r2SCAN+rVV10 predicts that silver antimony sulfide (AgSbS$_{2}$) (Pnma) (calculated at 300 K) has a phonon frequency below which 50% of the heat is carried of 29 1/cm and a phonon frequency below which 90% of the heat is carried of 151 1/cm.
DFT-r2SCAN predicts that LiUN$_{2}$ (lithium uranium nitride) (I4$_{1}$/amd) (calculated at 600 K) has a phonon frequency below which 50% of the heat is carried of 50 1/cm and a phonon frequency below which 90% of the heat is carried of 205 1/cm.
DFT-r2SCAN gives hafnium titanate (HfTiO$_{4}$) (P2$_{1}$2$_{1}$2) (calculated at 600 K) a phonon frequency below which 50% of the heat is carried of 63 1/cm and a phonon frequency below which 90% of the heat is carried of 283 1/cm.
DFT-r2SCAN gives ZnGaAlS$_{4}$ (zinc gallium aluminum sulfide) (I$\bar{4}$) (calculated at 600 K) a phonon frequency below which 50% of the heat is carried of 47 1/cm and a phonon frequency below which 90% of the heat is carried of 83 1/cm.
DFT-r2SCAN predicts that indium tantalate (InTaO$_{4}$) (Pnc2) (calculated at 300 K) has a phonon frequency below which 50% of the heat is carried of 63 1/cm and a phonon frequency below which 90% of the heat is carried of 164 1/cm.
DFT-r2SCAN predicts that Ca$_{5}$Al$_{2}$Si$_{2}$N$_{8}$ (Pbcn) (calculated at 300 K) has a phonon frequency below which 50% of the heat is carried of 72 1/cm and a phonon frequency below which 90% of the heat is carried of 271 1/cm.
DFT-r2SCAN gives MgGa$_{2}$SiN$_{4}$ (I$\bar{4}$2m) (calculated at 300 K) a phonon frequency below which 50% of the heat is carried of 104 1/cm and a phonon frequency below which 90% of the heat is carried of 193 1/cm.
r2SCAN+rVV10 gives RbSn$_{4}$S$_{8}$ (rubidium tin sulfide) (C2/m) (calculated at 600 K) a phonon frequency below which 50% of the heat is carried of 58 1/cm and a phonon frequency below which 90% of the heat is carried of 141 1/cm.
DFT-r2SCAN predicts that KNaPrNbO$_{5}$ (P4/nmm) (calculated at 300 K) has a phonon frequency below which 50% of the heat is carried of 51 1/cm and a phonon frequency below which 90% of the heat is carried of 296 1/cm.
DFT-r2SCAN gives Cu$_{2}$BeSiS$_{4}$ (I$\bar{4}$2m) (calculated at 600 K) a phonon frequency below which 50% of the heat is carried of 51 1/cm and a phonon frequency below which 90% of the heat is carried of 163 1/cm.
r2SCAN+U predicts that La$_{2}$CoHfO$_{6}$ (lanthanum cobalt hafnium oxide) (P2$_{1}$/c) (calculated at 300 K) has a phonon frequency below which 50% of the heat is carried of 47 1/cm and a phonon frequency below which 90% of the heat is carried of 154 1/cm.
DFT-r2SCAN gives BaAs$_{2}$O$_{6}$ (P6$_{3}$/mcm) (calculated at 300 K) a phonon frequency below which 50% of the heat is carried of 88 1/cm and a phonon frequency below which 90% of the heat is carried of 314 1/cm.